Simulation summary

Formula	Space group	Case	Theory	Density of electronic states g(E) within roughly 0.4 eV on either side of the Fermi level [states/eV per atom]
Ta3W13	Amm2	at 7.5 GPa	r2SCAN	0.361